When an interstitial proton attached to O at the 180° domain wall lying in the (110) plane of the polar o-phase (Pca2₁) of Hf$_{0.5}$Zr$_{0.5}$O$_{2}$ (polar layers in register with the tetragonal pattern reversed, cation planes alternating along c, +1 charge state, defect at non-polar parent-cell coordinates (0.25, 0.75, 0.25), 3-fold O site, one defect per 74 Å² wall area, wall motion with O crossing the cation layer plane) is calculated with r²SCAN+rVV10 (remark: not checked against measurements; depends on the cell's width; uncorrected for its images' field, which can attract the wall), the domain-wall step barrier through the defect, easier direction is 0.172 eV, the ΔE‡ of the domain-wall step through the defect, harder direction is 0.261 eV, the overall barrier to wall passage through the defect, lower-barrier direction is 0.393 eV and the highest overall energy barrier for domain-wall motion past the defect in the harder direction is 0.393 eV.
We ran LDA on r²SCAN+rVV10 geometries on Be replacing Ga at the 180° (21$\bar{3}$0) DW in wurtzite-phase GaN (stepped IDB* (a kink each 2½ cells), propagating through movement of those kinks, net defect charge -1, one defect in each 87 Å² of wall) (remark: not checked against measurements; uncorrected for its images' field, which can attract the wall) and found that its domain-wall step barrier through the defect, easier direction is 1.103 eV, its ΔE‡ of the domain-wall step through the defect, harder direction is 1.104 eV, its overall barrier to wall passage through the defect, lower-barrier direction is 1.280 eV and its highest overall energy barrier for domain-wall motion past the defect in the harder direction is 1.281 eV.
When a vacant O site at the (110)-oriented 180° domain wall in tetragonal-phase PbTiO$_{3}$ (a and b locked to those of SrTiO$_{3}$, defect with q = +2 at (0.5, 0.5, 0) (non-polar parent cell, fractional), A$_{wall}$ = 91 Å² per defect) is calculated with LDA on r²SCAN+rVV10 geometries (remark: not checked against measurements; uncorrected for its images' field, which can attract the wall; may not be converged with the cell's length), the domain-wall step barrier through the defect, easier direction is 0.046 eV, the ΔE‡ of the domain-wall step through the defect, harder direction is 0.047 eV, the overall barrier to wall passage through the defect, lower-barrier direction is 0.633 eV and the highest overall energy barrier for domain-wall motion past the defect in the harder direction is 0.637 eV.
When nitrogen substituted on the oxygen site at the 180° domain wall on (010) in ferroelectric Pca2_1 HfO$_{2}$ (with the tetragonal pattern reversed and the polar layers in register, which is locally Pbca, at -2% biaxial strain across the polar axis, charge -1, defect at (0.25, 0.75, 0.25) of the non-polar parent's cell, 3-fold O site, one defect per 52 Å² of wall, wall moving with oxygen crossing the cation plane) is calculated with HSE06 on r²SCAN+rVV10 geometries (remark: not checked against measurements; uncorrected for its images' field, which can attract the wall), the domain-wall step barrier through the defect, easier direction is 0.824 eV, the ΔE‡ of the domain-wall step through the defect, harder direction is 0.865 eV, the overall barrier to wall passage through the defect, lower-barrier direction is 0.876 eV and the highest overall energy barrier for domain-wall motion past the defect in the harder direction is 0.911 eV.
We ran r²SCAN+rVV10 on Mg replacing Ga at the 180° (11$\bar{2}$0) DW in wurtzite-phase GaN (armchair polarity-inversion boundary, defect charge -1, one per 114 Å² of interface, migration without kinks or bulging) (remark: not checked against measurements; uncorrected for its images' field, which can attract the wall) and found that its domain-wall step barrier through the defect, easier direction is 2.184 eV, its ΔE‡ of the domain-wall step through the defect, harder direction is 2.184 eV, its overall barrier to wall passage through the defect, lower-barrier direction is 2.304 eV and its highest overall energy barrier for domain-wall motion past the defect in the harder direction is 2.305 eV.
When F replacing O at the 180° (21$\bar{3}$0) DW in wurtzite-phase ZnO (stepped IDB* (a kink each 2½ cells), propagating through movement of those kinks, net defect charge +1, one defect in each 89 Å² of wall) is calculated with HSE06 on r²SCAN+rVV10 geometries (remark: not checked against measurements; uncorrected for its images' field, which can attract the wall), the domain-wall step barrier through the defect, easier direction is 0.360 eV, the ΔE‡ of the domain-wall step through the defect, harder direction is 0.362 eV, the overall barrier to wall passage through the defect, lower-barrier direction is 0.632 eV and the highest overall energy barrier for domain-wall motion past the defect in the harder direction is 0.686 eV.
When the Fe_Ti–V_O defect complex at the 180° (100) domain wall in tetragonal BaTiO$_{3}$ (coherently strained to SrTiO$_{3}$ in the ab plane, complex in the +1 charge state occupying (0.5, 0.5, 0.5) and (0.5, 0, 0.5) of the nonpolar parent structure, one every 65 Å² of wall, wall moves with no bowing or kinks allowed) is calculated with r²SCAN on r²SCAN+rVV10 geometries (remark: not checked against measurements; sensitive to the k-mesh; uncorrected for its images' field, which can attract the wall), the domain-wall step barrier through the defect, easier direction is 0.188 eV, the ΔE‡ of the domain-wall step through the defect, harder direction is 0.188 eV, the overall barrier to wall passage through the defect, lower-barrier direction is 0.319 eV and the highest overall energy barrier for domain-wall motion past the defect in the harder direction is 0.319 eV.